Calculated properties

With HSE06 hybrid DFT, we obtain for InGa3P3Sb [P3m1] (at 2 GPa) a volume of 23.1 Å³ per atom.